DFT results

Fe3RhIr2 (space group Cmmm) | r2SCAN meta-GGA | B_0 243 GPa
Ti12AuGa3 (space group Pmmm) | r2SCAN meta-GGA | B_0 122 GPa
Cs2Ca2P6O18·2H2O (space group P2_1/c) | r2SCAN meta-GGA | B_0 32 GPa
MnFePd4 (space group Cmmm) | r2SCAN meta-GGA | B_0 162 GPa
BaAg2ZnSn (space group Imm2) | r2SCAN meta-GGA | B_0 54 GPa
Ga3PSe3 (space group Pmn2_1) | r2SCAN meta-GGA | B_0 45 GPa
C14H12N2O2 (space group Pc) | r2SCAN+rVV10 | B_0 12 GPa
ZrRh2In2 (space group P-3m1) | r2SCAN meta-GGA | B_0 137 GPa
Ca3Ni7Al2 (space group R-3m) | r2SCAN meta-GGA | B_0 103 GPa
FrYTe2 (space group R-3m) | r2SCAN+rVV10 | B_0 31 GPa
SmRu3B2 (space group P6/mmm) | r2SCAN meta-GGA | B_0 233 GPa
YSc2Se3 (space group Immm) | r2SCAN meta-GGA | B_0 86 GPa
Sc4SiS2 (space group Cmcm) | r2SCAN meta-GGA | B_0 95 GPa
SrHgGeSe4 (space group Ama2) | r2SCAN+rVV10 | B_0 36 GPa
Pb2As3O6Br (space group P2_1/m) | r2SCAN meta-GGA | B_0 28 GPa
V14WMo (space group Cmmm) | r2SCAN meta-GGA | B_0 165 GPa